Calculated properties

## CuAlTe2 (I-42d)
HSE06+D3 results
net moment: 0.00 μB per atom

## Zn2As2O7 (C2/m)
HSE06 results
net moment: 0.00 μB per atom

## ZrRh3Ge2 (P63/mmc)
r2SCAN results
net moment: 0.00 μB per atom

## Y3GaN2 (P63/mmc)
r2SCAN results
net moment: 0.00 μB per atom